Computed values

formula  space group  functional  result
Sr2CrO4Cl  Pbcm, no. 57  r²SCAN+U  electron density of states mass 4.2 m_e; effective density of conduction states at 300 K 2.2e+20 per cm³; distance to the next conduction band of its spin 0.01 eV; distance to the conduction bottom of the other spin 0.87 eV; hole mass 21 m_e; hole density of states mass 11 m_e
Na2TeF6  P-31m, no. 162  r2SCAN  electron density of states mass 1.3 m_e; effective density of conduction states at 300 K 3.5e+19 per cm³; distance to the next conduction band 0.80 eV; hole mass 3.7 m_e; hole density of states mass 6.1 m_e; effective density of valence states at 300 K 3.8e+20 per cm³
CsK2Cu3As2  R-3m  r²SCAN+rVV10  electron density of states mass 0.35 m_e; effective density of conduction states at 300 K 5.2e+18 per cm³; distance to the next conduction band 0.62 eV; hole mass 0.95 m_e; hole density of states mass 1.8 m_e; effective density of valence states at 300 K 6.3e+19 per cm³
CsMnGe2Br8  P-1, no. 2  r²SCAN+U+rVV10  electron density of states mass 2.8 m_e; effective density of conduction states at 300 K 1.2e+20 per cm³; distance to the next conduction band of its spin 2.95 eV; distance to the conduction bottom of the other spin 2.61 eV; hole mass 2.5 m_e; hole density of states mass 2.3 m_e
Ra2MnF6  P-3m1, no. 164  r²SCAN+U  electron density of states mass 0.40 m_e; effective density of conduction states at 300 K 6.4e+18 per cm³; distance to the next conduction band of its spin 0.84 eV; hole mass 16 m_e; hole density of states mass 19 m_e; effective density of valence states at 300 K 2e+21 per cm³
MnCl2  P-3m1, no. 164  r²SCAN+U+rVV10  electron density of states mass 6.5 m_e; effective density of conduction states at 300 K 4.2e+20 per cm³; distance to the next conduction band of its spin 0.90 eV; hole mass 2.9 m_e; hole density of states mass 5.9 m_e; effective density of valence states at 300 K 3.6e+20 per cm³
Co2ScSnO6  R3, no. 146  r²SCAN+U  electron density of states mass 4.7 m_e; effective density of conduction states at 300 K 2.6e+20 per cm³; distance to the next conduction band of its spin 0.24 eV; distance to the conduction bottom of the other spin 0.21 eV; hole mass 2.9 m_e; hole density of states mass 5.3 m_e
Lu4Zr3O12  P-1, no. 2  r2SCAN  electron density of states mass 2.2 m_e; effective density of conduction states at 300 K 8.4e+19 per cm³; distance to the next conduction band 0.32 eV; hole mass 6.6 m_e; hole density of states mass 12 m_e; effective density of valence states at 300 K 1.1e+21 per cm³
Bi3Se4Br  C2/m, no. 12  r²SCAN+rVV10  electron density of states mass 0.86 m_e; effective density of conduction states at 300 K 2e+19 per cm³; distance to the next conduction band 0.40 eV; hole mass 1.1 m_e; hole density of states mass 1.8 m_e; effective density of valence states at 300 K 6.3e+19 per cm³
Ba2CuPaS5  Cmc21, no. 36  r²SCAN+rVV10  electron density of states mass 17 m_e; effective density of conduction states at 300 K 1.8e+21 per cm³; distance to the next conduction band 0.00 eV; hole mass 1.4 m_e; hole density of states mass 2.4 m_e; effective density of valence states at 300 K 9.4e+19 per cm³
Ra2InTaO6  Fm-3m, no. 225  r2SCAN  electron density of states mass 0.93 m_e; effective density of conduction states at 300 K 2.3e+19 per cm³; distance to the next conduction band 0.08 eV; hole mass 2.3 m_e; hole density of states mass 11 m_e; effective density of valence states at 300 K 8.7e+20 per cm³
Mg5VO6  C2/m, no. 12  r²SCAN+U  electron density of states mass 0.37 m_e; effective density of conduction states at 300 K 5.7e+18 per cm³; distance to the next conduction band of its spin 1.40 eV; hole mass 13 m_e; hole density of states mass 11 m_e; effective density of valence states at 300 K 9.4e+20 per cm³
HfO2  C2/m, no. 12  r2SCAN  electron density of states mass 1.3 m_e; effective density of conduction states at 300 K 3.8e+19 per cm³; distance to the next conduction band 0.91 eV; hole mass 2.3 m_e; hole density of states mass 2.7 m_e; effective density of valence states at 300 K 1.1e+20 per cm³
Cs2LiUCl6  Fm-3m  r²SCAN+U  electron density of states mass 2.8 m_e; effective density of conduction states at 300 K 1.2e+20 per cm³; distance to the next conduction band of its spin 0.00 eV; distance to the conduction bottom of the other spin 0.55 eV; hole density of states mass 21 m_e; effective density of valence states at 300 K 2.4e+21 per cm³
Ba2GeSe4  P21/m  r²SCAN+rVV10  electron density of states mass 0.58 m_e; effective density of conduction states at 300 K 1.1e+19 per cm³; distance to the next conduction band 0.44 eV; hole mass 0.57 m_e; hole density of states mass 1.4 m_e; effective density of valence states at 300 K 4e+19 per cm³
TaTeBr9  P21/m  r²SCAN+rVV10  electron density of states mass 2.9 m_e; effective density of conduction states at 300 K 1.3e+20 per cm³; distance to the next conduction band 0.00 eV; hole mass 2.8 m_e; hole density of states mass 4.7 m_e; effective density of valence states at 300 K 2.5e+20 per cm³
Ba3Br5Cl  C2/c  r²SCAN+rVV10  electron density of states mass 1.4 m_e; effective density of conduction states at 300 K 4.2e+19 per cm³; distance to the next conduction band 0.00 eV; hole mass 1.1 m_e; hole density of states mass 2.2 m_e; effective density of valence states at 300 K 8.2e+19 per cm³
Rb3TaPoSe3  R3m  r²SCAN+rVV10  electron density of states mass 2.3 m_e; effective density of conduction states at 300 K 8.5e+19 per cm³; distance to the next conduction band 0.00 eV; hole mass 2.4 m_e; hole density of states mass 4.7 m_e; effective density of valence states at 300 K 2.5e+20 per cm³
TbTmMgS4  Imma  r2SCAN  electron density of states mass 0.45 m_e; effective density of conduction states at 300 K 7.6e+18 per cm³; distance to the next conduction band 0.41 eV; hole mass 1.2 m_e; hole density of states mass 2.7 m_e; effective density of valence states at 300 K 1.1e+20 per cm³
K3Na2AuP2  P63/mmc  r²SCAN+rVV10  electron density of states mass 0.31 m_e; effective density of conduction states at 300 K 4.4e+18 per cm³; distance to the next conduction band 0.49 eV; hole mass 2.5 m_e; hole density of states mass 3.9 m_e; effective density of valence states at 300 K 1.9e+20 per cm³
Rb2NaTl3Br6  C2/m, no. 12  r²SCAN+rVV10  electron density of states mass 0.45 m_e; effective density of conduction states at 300 K 7.7e+18 per cm³; distance to the next conduction band 0.84 eV; hole mass 2.6 m_e; hole density of states mass 3.6 m_e; effective density of valence states at 300 K 1.7e+20 per cm³
C6H9N3O5  P-1, no. 2  r²SCAN+rVV10  electron density of states mass 4.2 m_e; effective density of conduction states at 300 K 2.2e+20 per cm³; distance to the next conduction band 0.08 eV; hole mass 8.2 m_e; hole density of states mass 10 m_e; effective density of valence states at 300 K 8.1e+20 per cm³
Tl2PbCuF6  P-1, no. 2  r2SCAN  electron density of states mass 11 m_e; effective density of conduction states at 300 K 9.2e+20 per cm³; distance to the next conduction band of its spin 1.81 eV; hole mass 3.6 m_e; hole density of states mass 3.9 m_e; effective density of valence states at 300 K 2e+20 per cm³
RbPdRu2O8  C2/m, no. 12  r2SCAN  electron density of states mass 3.4 m_e; effective density of conduction states at 300 K 1.6e+20 per cm³; distance to the next conduction band of its spin 0.22 eV; hole mass 1.9 m_e; hole density of states mass 5.8 m_e; effective density of valence states at 300 K 3.5e+20 per cm³